Sr3Ru2O7 (I4/mmm), (101) surface, ending in half a plane of Sr over O, Sr and O by r²SCAN => outer atoms move out from slab middle (Sr) -0.31 Å
monoclinic Cs3NaPt2(CN)8·3H2O (C2/c), (1 1 -1) slab, N termination above C, NH, Cs (out of CsC), C, H, Pt (out of PtN), half a layer of C2O2, N (out of PtN), C (out of CsC), Cs, N and H by r2SCAN+rVV10 => outer atoms move out from slab middle (N) -0.07 Å
tetragonal Nb5Cu4Si4 (I4/m), (0 0 1) slab, Nb5Cu4Si4 termination above Nb5Cu4Si4 by r²SCAN => outer atoms move out from slab middle (Si) 0.12 Å, outer atoms move out from slab middle (Cu) -0.01 Å, outer atoms move out from slab middle (Nb) -0.19 Å
tetragonal Sr6Bi3O2 (I4/mmm), (1 0 3) slab, Bi termination above 2 Sr by r2SCAN+rVV10 => outer atoms move out from slab middle (Bi) -0.12 Å
tetragonal Mn2FeB2 (P4/mbm), (2 0 1) slab, B termination above Mn by r²SCAN => outer atoms move out from slab middle (B) -0.08 Å
Mg2CdTeSe2 (Cmc21), (310) surface, ending in MgCdTeSe over MgSe by r2SCAN+rVV10 => outer atoms move out from slab middle (Te) 0.29 Å, outer atoms move out from slab middle (Se) 0.14 Å, outer atoms move out from slab middle (Cd) -0.61 Å, outer atoms move out from slab middle (Mg) -0.61 Å
orthorhombic La2BiCuS5 (Pnma), (1 0 1) slab, half a layer of S termination above S by r²SCAN => outer atoms move out from slab middle (S) -0.07 Å
HfRh3B (Pm-3m), (110) surface, ending in half a plane of Rh over HfRhB by r²SCAN => outer atoms move out from slab middle (Rh) -0.20 Å